First-principles data

With SOGGA, we obtain for CaIn4Zn [Cmcm] (remark: doubtful) an electronic density of states near the Fermi level (within about 0.4 eV) of 0.370 states/eV per atom.

Calculations on Al2C6Mo2NbTa3 [Pm] with BEEF-vdW yield an electronic density of states near the Fermi level (within about 0.4 eV) of 0.377 states/eV per atom.

Calculations on TaNbRh6 [P4/mmm] with r²SCAN yield an electronic density of states near the Fermi level (within about 0.4 eV) of 0.573 states/eV per atom and an excess enthalpy over a mechanical mixture of Pm-3m TaRh3 and Pm-3m NbRh3 of 0.748 meV/atom.

Calculations on the Al_Cu× defect in Al4CuRh5 [P4/mmm] (simulation box of 40 atoms) with r²SCAN+SOC yield an electronic density of states near the Fermi level (within about 0.4 eV) of 0.271 states/eV per atom.

With WC, we obtain for A15 V3Ge [Pm-3n] an electronic density of states near the Fermi level (within about 0.4 eV) of 1.299 states/eV per atom.

Calculations on the Pt_Ru defect (5-fold site) in LaRu2Sb2 [Cmme] (1 out of 12) with r²SCAN yield an electronic density of states near the Fermi level (within about 0.4 eV) of 0.546 states/eV per atom.

Calculations on the Si_C defect (site 3 of 4) in C3Hf2Ti [P-3m1] (1 out of 24) with r²SCAN yield an electronic density of states near the Fermi level (within about 0.4 eV) of 0.153 states/eV per atom.

Calculations on Co5Cu2Ta [I4/mmm] with r²SCAN yield an electronic density of states near the Fermi level (within about 0.4 eV) of 0.731 states/eV per atom, a degree of spin polarisation around EF of -46.68 % and a maximum local spin moment of 1.690 μB.

With PBEsol, we obtain for the Pd_Pt defect (next to 11 Pt and 1 Rh) in Pt8Rh [I4/mmm] (1 out of 24) an electronic density of states near the Fermi level (within about 0.4 eV) of 1.574 states/eV per atom.

Calculations on Cu3GeMg2 [P6_3/mmc] with LDA yield an electronic density of states near the Fermi level (within about 0.4 eV) of 0.206 states/eV per atom.

With r²SCAN, we obtain for the W_Zr× defect (site 3 of 3) in Al2C4W3Zr3 [P3m1] (simulation box of 48 atoms) an electronic density of states near the Fermi level (within about 0.4 eV) of 0.408 states/eV per atom.

Calculations on AlMnNbNi [F-43m] with TPSS yield an electronic density of states near the Fermi level (within about 0.4 eV) of 0.796 states/eV per atom.

Calculations on Cu2MnRh5 [I4/mmm] with r²SCAN+rVV10 yield an electronic density of states near the Fermi level (within about 0.4 eV) of 1.068 states/eV per atom, a degree of spin polarisation around EF of 29.63 % and a maximum local spin moment of 3.654 μB.

With optB86b-vdW, we obtain for Al5Ni2Zr [I4/mmm] an electronic density of states near the Fermi level (within about 0.4 eV) of 0.314 states/eV per atom.

With PBEsol, we obtain for the Fe_Co defect (next to 9 Co and 3 Ni) in Co3NiPd [R3m] (x_Fe = 4.76%) an electronic density of states near the Fermi level (within about 0.4 eV) of 1.119 states/eV per atom, a degree of spin polarisation around EF of -62.61 % and a maximum local spin moment of 2.729 μB.

Calculations on Ba4GaSn8TlZn6 [I-42m] with HSE06 yield an electronic density of states near the Fermi level (within about 0.4 eV) of 0.223 states/eV per atom and an excess enthalpy over a mechanical mixture of P-4m2 Ba2Zn3GaSn4 and P-4m2 Ba2Zn3TlSn4 of -2.427 meV/atom.